SrZn₂N₂ [P3̄m1] / r2SCAN / volumetric mass density: 6.10 g/cm3 / decomposition energy (negative if stable): -24 meV atom⁻¹ / atomization energy per atom: 3.29 eV atom⁻¹
ZrPtSi [P6₃mc] / r2SCAN / volumetric mass density: 10.12 g/cm3 / decomposition energy (negative if stable): 101 meV atom⁻¹ / atomization energy per atom: 6.48 eV atom⁻¹ / DOS at EF: 0.22 per eV per atom
LiCu₃Ru₂O₆ [C2/m] / r2SCAN / volumetric mass density: 6.20 g/cm3 / decomposition energy (negative if stable): 13 meV atom⁻¹ / atomization energy per atom: 4.63 eV atom⁻¹
Mn2CoGe2 [C2/m] / r2SCAN / volumetric mass density: 7.24 g/cm3 / atomization energy per atom: 3.97 eV atom⁻¹ / DOS at EF: 0.517 per eV per atom